Simulation summary

Calculations on Ag2ZnI4 in No. 82 with r2SCAN+rVV10 yield a bulk modulus K of 21 GPa.
With r2SCAN meta-GGA, we obtain for Al2O3 in Pnnm a net spin moment of 0.00 μB per atom.
Calculations on Cs2SnCl4 in No. 42 with r2SCAN+rVV10 yield a net spin moment of 0.00 μB per atom.
With strained cells' levels (r2SCAN, without spin-orbit coupling), we obtain for Ba4Bi2Te in No. 122 (temperature: 600, bands: hse06, carriers: electrons, doping: 19) a deformation potential constant E_1 for electrons of 2.6 eV.
With r2SCAN+U, with HSE06's ε∞, we obtain for Ra2BaNiO4 in No. 129 a low-frequency dielectric constant of 29.4.
With r2SCAN meta-GGA, we obtain for Tc3N in No. 194 an E_f of -0.10 eV per atom.
With harmonic phonons in HSE06 (as a correction to r2SCAN's), we obtain for MgV2SiO8 in No. 122 (element: V) a lowest HSE06 optical phonon frequency at Γ (negative if imaginary) of -12 cm⁻¹, an ω_max(Γ) (HSE06, no LO-TO splitting) of 1130 cm⁻¹, a phonon ω_min over cell-doubling q (HSE06, < 0 if imaginary) of -22 cm⁻¹, a minimum phonon frequency ω_min from the HSE06 hybrid functional (negative if imaginary, otherwise 0) of -22 cm⁻¹ and a highest phonon wavenumber from the HSE06 hybrid functional of 1148 cm⁻¹.
Calculations on the (114) surface of PdCu3Be4 in I4/mmm with r2SCAN meta-GGA yield a surface energy γ of 1.85 J m-2.
With r2SCAN+rVV10, we obtain for Sc3Se4 in No. 221 a net spin moment of 0.00 μB per atom.
With r2SCAN meta-GGA, we obtain for TiCrTc2 in Fm-3m an E_p,mid/E_p,max of the three principal plasma energies of 1, a fraction of incident solar radiation absorbed by a flat surface of 32 %, a luminous transmittance in daylight (10 nm film) of 11 %, a localised surface plasmon Q factor (−ε_1/ε_2) for 633 nm light of 0.09, an optical reflectance for 633 nm light of 65 % and a reflectance difference between polarizations at 633 nm of 0 points.
Calculations on Ga2Te5 in No. 124 with r2SCAN+rVV10 yield a net spin moment of 0.00 μB per atom.
With AMSET without the carriers' screening of phonons (r2SCAN's bands fitted to HSE06's, with spin-orbit coupling), we obtain for ordered KIn0.5Ga0.5Sn2 in No. 9 (temperature: 900, bands: hse06, carriers: electrons, doping: 19) a relative contribution of polar optical phonons to electron scattering in the pure crystal at 900 K of 75 %, a polar optical phonon scattering rate of electrons in the pure crystal at 900 K of 32.1 per ps, an AMSET n-type conductivity at 900 K for n = 10¹⁹ cm⁻³ of 113 S/cm and an AMSET thermopower at n = 10¹⁹ cm⁻³ and T = 900 K of -448 μV K⁻¹.